DFT results

| formula | case | theory | remark | Mo 3d5/2 XPS peak position on a Fermi-referenced binding-energy scale calibrated with one measured line [eV] | ΔE_B(Mo 3d5/2) relative to the substrate line [eV] |
|---|---|---|---|---|---|
| pristine molybdenum (110) substrate | surface Mo atom (bonded to 10 Mo, and to F of the adsorbate; level with the adsorbate-free surface's top heavy atom; one of 7 alike) beside reacted SF6 (split into S (on Mo) and 6 × F (on Mo)), at a coverage of 0.89/nm² | RPBE ΔSCF on r²SCAN+rVV10 geometries | its lab check passed, but had no case like this; other products may be lower | 227.85 | -0.05 |